DFT results

indium aluminum phosphide (InAlP2) (#115), Ir_{Al} / HSE / distance from the Ir atom to its nearest neighbour, P (charge +2): 2.27 Å / displacement of the Ir atom from the lattice site (charge +2): 0.00 Å / distance from the Ir atom to its nearest neighbour, P (charge +1): 2.29 Å / displacement of the Ir atom from the lattice site (charge +1): 0.11 Å / distance from the Ir atom to its nearest neighbour, P (charge 0): 2.30 Å / displacement of the Ir atom from the lattice site (charge 0): 0.24 Å